FeMnSiN3 (space group P2_1, no. 4) by r2SCAN → volume per atom 10.8 Å³ per atom
La2Li2Sb3As (space group P4mm, no. 99) by r2SCAN → formation energy -1.10 eV/atom
lithium manganese selenide LiMnSe2 (space group P3m1, no. 156) by HSE06 → computed E_gap 0.00 eV
KHCO3 (space group P1, no. 1) by PBE0 → computed E_gap 7.57 eV
cesium sodium ruthenium oxide CsNaRuO3 (space group Cmcm, no. 63) by r2SCAN → volume per atom 16.1 Å³ per atom
manganese phosphide MnP4 (space group C2/c, no. 15) by r2SCAN (remark: the magnetic order is undecided) → net spin moment 0.00 μB per atom
Ti2MoAl intermetallic (space group Fm-3m, no. 225) by r2SCAN → mass density 5.71 g/cm^3, energy above the convex hull of competing phases 8 meV/atom, E_coh 4.99 eV/atom, DOS at EF 0.73 per eV per atom
BaCdPb (space group P-6m2) by r2SCAN → bulk modulus 31 GPa
europium zirconium niobium nitride EuZr2NbN4 (space group R-3m, no. 166) by r2SCAN → G 141 GPa, modulus of elasticity in tension 349 GPa
BaPbBr4 (space group C2/c) by r2SCAN+rVV10 → computed E_gap 3.75 eV
lithium aluminum chromium sulfide Li2AlCrS4 (space group P2/m, no. 10) by PBE → mass density 2.88 g/cm^3, E_coh 4.01 eV/atom
rhodium platinum silicide RhPtSi (space group Pnma, no. 62) by r2SCAN → volume per atom 13.9 Å³ per atom
NaLi2Zn3P3 (space group R3m) by r2SCAN → volume per atom 15.9 Å³ per atom
KSi2O4Br (space group R-3m, no. 166) by r2SCAN+rVV10 → net spin moment 0.00 μB per atom
Gd2ZnS4 (space group Fd-3m) by PBE → formation energy -1.66 eV/atom
Cu2N2ICl (space group Pmn2_1, no. 31) by DD-r2SCANH with spin-orbit coupling → computed E_gap 3.47 eV